Calculated properties

Within rVV10, orthorhombic AsOF in Pna2_1 (+3% uniaxial strain along [001], other dimensions held) (remark: doubtful: it relaxed to a cell whose proportions differ from the given one's by over 8%; without LO-TO splitting) is found to have a top zone-centre optical mode of 730 cm-1.
La2Pt4ZnAg3 in C222 was studied in r2SCAN meta-GGA, where its d_max from Zn to its first coordination shell equals 2.827 Å.